Computed values

According to r2SCAN on r2SCAN+rVV10 geometries, intact adsorbed PH3 on Ru(0001)-(1×1)-H with H in all fcc hollows (adsorbed at a surface density of 0.99 × 10¹⁴ per cm²) has a Φ_(surface+adsorbate) of 4.18 eV.